| Formula | Symmetry | System | Functional | Remark | Result | measured |
|---|---|---|---|---|---|---|
| β-brass (CuZn) | - | - | DFT (r2SCAN) | doubtful | mean Fermi speed 14.06 10⁵ m/s | - |
| Fe1 Ni3 | Fm-3m | - | BLYP | - | mean Fermi speed 2.527 10⁵ m/s; maximum local spin moment 2.807 μ_B | Fe1 Ni3 (Cu3Au type, Pm-3m): ordered moment = 2.99 μB (for Fe, ordered state) |
| Bi | Fm-3m | - | DFT-PBEsol | - | mean Fermi speed 12.83 10⁵ m/s | - |
| Cu1 In1 | R-3m | - | PBE+D3(BJ) | doubtful | mean Fermi speed 11.07 10⁵ m/s | - |
| FeTi | Pm-3m | - | DFT-PBEsol | - | mean Fermi speed 4.230 10⁵ m/s | - |
| Ag2InSn | Cmmm | - | PW91 | - | mean Fermi speed 11.00 10⁵ m/s | - |
| L12 Pd3Au | - | biaxially strained by +1% in the (110) plane | PW91 | doubtful | mean Fermi speed 2.452 10⁵ m/s | - |
| Fe1 Mn1 Ni2 | I-4m2 | +3.6% (001) biaxial strain, out-of-plane dimension fixed | DFT-PBE | not the ground state | mean Fermi speed 2.918 10⁵ m/s; maximum local spin moment 3.177 μ_B | - |
| C1 Ta1 | P63/mmc | - | DFT (r2SCAN) | doubtful | mean Fermi speed 6.251 10⁵ m/s | - |
| InCu2 | P-3m1 | on the lattice of AgCu2 | DFT (r2SCAN) | doubtful | mean Fermi speed 9.686 10⁵ m/s | - |
| In2SbBi | P4mm | at 1.5 GPa | PBE+D3(BJ) | doubtful | mean Fermi speed 6.706 10⁵ m/s | - |
| Cu2 Pt1 | P-3m1 | - | DFT (r2SCAN) | doubtful | mean Fermi speed 8.828 10⁵ m/s | - |